We ran DFT-PBE on hexagonal Tl$_3$ClBr$_2$ (P-6m2, hexagonal) (-2.4% biaxial strain in the (0001) plane) and found that its atomic volume is 36 Å³ per atom.